4H-SiC, scandium replacing silicon neighboring a vacant carbon site, in its lowest form at each charge by DD-r²SCAN (remark: the spin is unsure; not checked against measurements) => (0/-) charge transition level above the VBM 2.21 eV, pressure dependence of the (0/-1) level above E_V, d(E_T − E_V)/dP 0 meV/GPa, rate of change with pressure of E_C − E_T for the (0/-1) level 3 meV/GPa
monoclinic ZrO2 (space group P21/c), C on O's site next to Mg on Zr's site, in its lowest form at each charge by DD-r²SCAN (remark: its two charges lie on unlike sites or axes; not checked against measurements) => (2+/0) charge transition level above the VBM 3.86 eV, pressure dependence of the (+2/0) level above E_V, d(E_T − E_V)/dP 9 meV/GPa, rate of change with pressure of E_C − E_T for the (+2/0) level -8 meV/GPa